Formula  Symmetry  Method  Remark  ΔE_mix vs. P-6m2 In2SeS and P-6m2 Ga2SeS [meV per atom]
InGa3Se2S2  P3m1  PBEsol+D3(BJ)  doubtful: it includes the strain energy of another functional's geometry  22.67